formula	case	method	remark	result
a-InGaZnO$_4$ surface at a coverage of 6.9 OH/nm²	band of the Ga-O stretch of OH bonded to Ga and In (one mode per cell) at the reacting site before the step O-GaMe2* + H2O → O-GaMe(OH)* + CH4 (earlier: GaMe3 binds at O-H and loses Me as CH4), simulation cell of 1.2 nm²	r2SCAN+rVV10	such values missed their lab check in r2SCAN+rVV10; one small patch, and a learned potential made the glass; less sure, as it couples to atoms that were held	harmonic vibrational wavenumber ν̃ 543 cm^-1; harmonic band position after H → D exchange 522 cm^-1
H loss from Si$_3$H$_8$* to give SiH$_3$SiHSiH$_3$* and H* on the Si-terminated (110) facet of Mo$_3$Si already carrying 7.4 Br adatoms per nm²	A = 1.35 nm²	RPBE//rev-vdW-DF2	the layer rearranges into a higher form than its reference, and a lower one may exist; the saddle has no imaginary mode on a rigid slab	E$_a$,rev (from separately adsorbed products) 0.36 eV
amorphous 2:3:1 indium-gallium-zinc oxide	In atom (with a share of the trapped electrons; neighbours O at 2.31, 2.39, 2.41 and 2.45 Å; nearest metal Ga at 3.32 Å; 2.78 Å from the defect) at interstitial H (charge -1; as a hydroxyl; nearest metals Zn at 2.4 Å, Ga at 2.6 Å, In at 2.7 Å, In at 2.8 Å and Ga at 3.0 Å)	LAK on r2SCAN geometries	such values missed their lab check, which had only other elements; a learned potential made the glass; it may ionize in a larger cell; metals trap two of the electrons, and in HSE06 such forms are almost never as stable as charge +1	¹¹⁵In NMR quadrupolar coupling parameter C_Q 139 MHz; η$_Q$ 0.63
clean (110) surface of tungsten	band of the C-O stretch of O bonded to C and W (mixed with the umbrella of CH3 bonded to C; the lower in wavenumber of 2 such; 2 modes per cell) at the reacting site after the step Ru(dmbd)(CO)3 → Ru(dmbd)(CO)2* + CO* (dmbd = 2,3-dimethylbutadiene), simulation cell of 1.1 nm²	r2SCAN+rVV10	the product may have lower forms	mean bond distance of the stretching bonds 1.263 angstrom; Cartesian force constant of the bonded pair projected onto the bond axis 42.4 eV/Å²; contribution of the assigned motion to the band 49 %